Computed values

GaP in No. 166, +1% biaxial strain in the (11-20) plane / r²SCAN+D4 / total energy per atom referenced to zero strain: 2.430 meV/atom / average of the two in-plane principal stresses (tension taken as positive): 1.912 GPa
V6FeAu in Pm-3, +2.4% shear strain between [110] and [001] / MACE-MPA-0 (machine-learned potential) / total energy per atom referenced to zero strain: 1.372 meV/atom / shear component of the stress tensor: 1.368 GPa